PBEsol predicts that the band of the antisymmetric N-H stretch of weakly hydrogen-bonded NH2 bonded to Al (3 modes per cell) at the reacting site before the step N-H* + Hf(NEtMe)4 → N-Hf(NEtMe)3* + HNEtMe on AlN(10-10) fully covered with Al–NH2 and N–H groups (one adsorbate per top-layer Al or N) (A_cell = 0.9 nm²) has an avg. bond length (stretching bonds) of 1.024 Å.

scalar-relativistic CCSD(T) predicts that the molybdenum–osmium neutral-atom pair in isolation (lowest-lying state found, central collision (b = 0), energy in the centre-of-mass frame) (remark: not checked against measurements) has a distance of closest approach at 1000 eV of 0.718 Å and a distance of closest approach at 3000 eV of 0.528 Å.

r2SCAN-D4//ωB97X-D3(BJ) gives the gas-phase ion-pair formation e⁻ + Si(OMe)3(OtBu) → Si(OMe)2(OtBu)⁺ + OCH3⁻ + e⁻ (remark: not checked against measurements) a 0 K thermochemical threshold energy of 9.51 eV.

ωB97M-V//ωB97X-D3(BJ) gives the electron-impact fragmentation of SiOI2 gas into the cation SiOI⁺ and the atomic anion I⁻ (remark: not checked against measurements) a 0 K thermochemical threshold energy of 8.40 eV.

r²SCAN gives an H atom (of a hydroxyl; nearest O at 1.046 and 1.43 Å; its O has Ga at 1.86 Å (which has 4 O), Ga at 1.87 Å (4 O)) at interstitial H (charge -1; as a hydroxyl; nearest metals Ga at 2.4 Å, Ga at 2.4 Å, In at 2.6 Å, In at 2.6 Å and Ga at 3.0 Å) in amorphous In-Ga-Zn-O (In:Ga:Zn = 1:3:2) (remark: such values missed their lab check, which had only other elements; a learned potential made the glass; it may ionize in a larger cell; metals trap two of the electrons, and in HSE06 such forms are almost never as stable as charge +1) a C_Q(²H) of 0.106 MHz and an EFG asymmetry parameter η of 0.12.

HSE06 + one-dimensional multiphonon theory gives Al-site Pd in corundum (alumina) (overall spin moment 1 μB when the defect charge is 0, 2 μB when it is -1) (remark: the carrier changes its orbital on the way; from an extrapolated curve; other routes probably dominate; such values missed their lab check badly, and real capture can be far faster) a direct multiphonon-emission cross section for valence-band hole capture at 300 K, q = -1 of 6.1e-22 cm², a direct multiphonon-emission cross section for valence-band hole capture at 150 K, q = -1 of 3.6e-22 cm², a direct multiphonon-emission cross section for valence-band hole capture at 450 K, q = -1 of 2.4e-21 cm², a C_p (300 K, direct multiphonon capture, defect charge q = -1 before capture) of 4.9e-15 cm³/s and an activation energy of the hole capture cross section near 300 K for charge state -1 of 0.06 eV.

optB88-vdW//rev-vdW-DF2 gives *SiH3I → *SiH2I + *H on the Ni/Si-terminated NiSi(111) facet (remark: the same calculation in rev-vdW-DF2 missed its lab check; DFT didn't follow the whole path) an E_a from the adsorbed reactant of 0.37 eV and an apparent activation energy relative to the gas-phase reactant of -0.21 eV.

LAK on r2SCAN geometries predicts that the Fd-3m germanium host with arsenic impurities at 3.12% occupancy of the Ge site (1.4×10²¹ cm⁻³) (neutral dopants in a periodic supercell, undoped r2SCAN lattice parameters, without SOC, CBM taken at L) (remark: not checked against measurements) has a doping-induced valence band edge shift (aligned at the host cores) of -0.114 eV, a fraction of spectral weight preserved at the valence band edge of 98 %, an As contribution to the valence band maximum of 2.5 %, a CBM shift upon doping, with host-core alignment of -0.150 eV, a Bloch spectral weight of the CB edge of 97 % and a proportion of the CBM wavefunction residing on As of 3.8 %.

HSE06 on r2SCAN geometries predicts that an In atom (neighbours O at 2.03, 2.07, 2.17, 2.18 and 2.23 Å; nearest metal Ga at 2.94 Å; 2.26 Å from the defect) at an O vacancy (charge +1; the missing O was bonded to 3 In and 1 Ga; nearest metals Ga at 1.8 Å, In at 2.3 Å, In at 2.5 Å, In at 2.7 Å and Ga at 3.3 Å) in amorphous InGaZnO4 of low density (5.53 g/cm³) (remark: a learned potential made the glass; this form is never the stable one in HSE06) has an atomic s spin population ρ_s in the PAW sphere of 0.000 electrons, a spin-up minus spin-down p occupancy of the atom's PAW sphere of 0.003 electrons and a d-projected spin population within the atomic PAW sphere of 0.004 electrons.

r2SCAN+rVV10 predicts that the reaction O-H* + SiH(NMe2)3 → O-SiH(NMe2)2* + HNMe2 (SiH(NMe2)3 = tris(dimethylamino)silane) at a full inhibitor layer of (dimethylamino)trimethylsilane (bound by SiMe3(NMe2) + H* → SiC3H9* + C2H7N; 2.8 per nm²) on amorphous SiO2 with 4.1 OH per nm² (1.45 nm² cell) (remark: not checked against measurements; a higher saddle may lie on the way; an unconfirmed saddle; one patch of a glass that a learned potential made; the slab has a lower form) has an apparent activation energy relative to the separated reactants of 1.52 eV, an activation barrier relative to the adsorbed state of 2.14 eV and an inhibitor-induced shift in transition-state energy (inhibited minus uninhibited surface, each at its best site) of 2.17 eV.

r2SCAN molecular dynamics gives a lattice Si atom given an initial recoil energy in hexagonal silicon carbide in P63mc (4H, [-0.2 -0.8 1 0.35] PKA from one of the symmetry-inequivalent sites, CN = 4 (C), 192-atom box, 0 K, 54° off a NN direction, impact parameter b = 0.7 Å for Si at 4.3 Å downrange) (remark: not checked against measurements) a stored defect energy after relaxation (67.5 eV PKA) of 17.93 eV and a stored defect energy after relaxation (74 eV PKA) of 19.58 eV.

rev-vdW-DF2 gives SiF_ads → F_ads + Si_ads on the (111) surface of rhodium a length of the breaking F-Si bond in the transition state of 2.54 Å, an absolute value of the transition-state imaginary frequency, frozen slab of 118 cm^-1, a net atomic Bader charges summed over the adsorbate in the transition state of 0.29 e and a zero-point energy correction to the forward activation energy of -0.04 eV.

r2SCAN+rVV10//rev-vdW-DF2 gives the reaction Ti(N(CH3)2)(NH2)* → Ti(N(CH3)2)* + NH2* on N/Ti-terminated TiN(100) (remark: the same calculation in rev-vdW-DF2 missed its lab check; the saddle has no imaginary mode on a rigid slab) an E_a from the adsorbed reactant of 2.03 eV.

B2GP-PLYP-D3(BJ)//ωB97X-D3(BJ) gives the gas-phase dissociative ionization e⁻ + tBuCl → CH3CClCH3 + CH3⁺ + 2 e⁻ (parent molecule: tert-butyl chloride) (remark: this method's mean absolute error is over its lab check's limit) a 0 K thermochemical threshold energy of 13.35 eV.

RPBE ΔSCF on r2SCAN+rVV10 geometries gives a C atom (bonded to O and 2 C, and to Ni of the surface) of intact adsorbed acetone on pristine NiAl (110) facet (surface coverage 1.08 nm⁻²) (remark: its lab check passed, but had no case like this) a BE(C 1s) relative to the Fermi edge with single-line experimental calibration of 284.87 eV.

r2SCAN + Boltzmann transport predicts that bcc Mo(211) with one adsorbed N atom per cell (146 Å² surface cell) (remark: this method missed its lab check) has a complement of the specularity parameter, 1 - p (0 for specular scattering) of 0.567, an excess resistivity × film thickness per surface, thick-film limit, mean over current directions of 6.51 μΩ cm nm, a (ρ − ρ_bulk)·d per surface of a thick film, current parallel to [1-1-1] of 5.65 μΩ cm nm, a (ρ − ρ_bulk)·d per surface of a thick film, current parallel to [01-1] of 7.37 μΩ cm nm, a diffuse scattering cross section per defect of 26.9 Å² and an increase in ρt over the clean surface, normalized to 1 defect per nm² of 3.08 μΩ cm nm.